Computed values

rev-vdW-DF2 predicts that the band of the Ge-Cl stretch of Cl bonded to Ge (one mode per cell) at the reacting site before the step H* + Cl* → HCl(g) (at the two atoms of one dimer (Si-H and Ge-Cl)) on otherwise bare Si(001)-2×1 (supercell cross-section 2.4 nm²) has an avg. bond length (stretching bonds) of 2.211 Å. r²SCAN+rVV10 predicts that the band of the C-C stretch of CH bonded to two C and Hf (2 modes per cell) at the reacting site after the step O-H* + HfCp(NMe2)3 → O-Hf(C5H5)(NMe2)2* + HNMe2 on α-cristobalite SiO2(101) surface with 4.9 single silanol groups per nm² (supercell cross-section 1.6 nm²) (remark: the product may have lower forms) has an avg. bond length (stretching bonds) of 1.416 Å, a longitudinal Cartesian force constant between the bonded atoms of 29.0 eV/Å² and a weight of the assigned motion in the band of 71 %. r²SCAN+rVV10 gives the band of the antisymmetric Mo-F stretch of F bonded to Mo (2 modes per cell) at the reacting site after the step N-MoF5* + N2H4 → N-MoF4(NHNH2)* + HF (earlier: MoF6 binds at N-H and loses F as HF; one surface proton had also moved) on β-Si3N4(0001) with 6.0 NH2 and 6.0 NH per nm² (1.5 nm² cell) (remark: the product may have lower forms) an avg. bond length (stretching bonds) of 1.963 Å and a longitudinal Cartesian force constant between the bonded atoms of 11.6 eV/Å².